First-principles data

orthorhombic GdRuO4 (Pca2_1) by HSE06 → calculated direct gap E_g^dir 2.64 eV, calculated band gap including spin-orbit coupling 2.55 eV
rhombohedral perovskite LaAlO3 by HSE06 → calculated direct gap E_g^dir 5.52 eV, ρ 6.55 g/cm^3, formation energy ΔE_cp relative to the most competing phases -44 meV per atom [observed: band gap = 5.6 eV (perovskite), density = 6.51 g/cm³ (rhombohedral perovskite)]
trigonal PdAs2S4 (P3) by r²SCAN+rVV10 → calculated direct gap E_g^dir 1.64 eV
monoclinic Ta2SbO7 (Cc) by r²SCAN+rVV10 → calculated direct gap E_g^dir 3.18 eV